r2SCAN+rVV10 gives TlIn₅Cl₆ [C2/m, no. 12] a nearest neighbours (In–Cl) of 2.89 Å and a nearest neighbours (Tl–Cl) of 3.06 Å.

r2SCAN gives ZrNiPdAl [P3̄m1, no. 164] a mean interband ε2 from 800 to 2500 nm of 27.

r2SCAN gives ZrWRh6 [P4/mmm] a theoretical band gap with spin-orbit coupling of 0.00 eV.

r2SCAN+rVV10 predicts that Ag2CuHgCl6 [P1] has a nearest neighbours (Cu–Cl) of 2.28 Å, a nearest neighbours (Hg–Cl) of 2.40 Å and a nearest neighbours (Ag–Cl) of 2.54 Å.